Calculated properties

Formula & Symmetry & System & Method & Defect formation energy at mid-gap [eV] \\
\hline
Ta₃NaO₈ & Ibam & Mn on the Ta site (Mn_Ta), site 8j at 0.24 0.26 0, in the growth that favours it most & r2SCAN with HSE06 band edges & 1.54 \\